With r²SCAN, we obtain for H6 K1 Rb3 Tl2 [#164] a ΔE_f of -0.18 eV atom⁻¹.